boundary diffusion of Sn in fcc Ir along the Σ11 (113)[11̄0] symmetric tilt boundary / RPBE (remark: the same calculation in r2SCAN missed its lab check) / relative energy of substitutional Sn, referenced to the most stable Sn state there: 0.00 eV / energy of the Sn_Ir–v_Ir pair above the most favourable Sn configuration there: 0.46 eV